First-principles data

Formula; Symmetry; Method; Remark; Mixing enthalpy (reference states: Fe and Mn, both in space group P6/mmm) [meV per atom]
Fe5Mn; P6/mmm, No. 191; MEAM (force field); doubtful: the cell and its end members may not have kept one structure; 10.65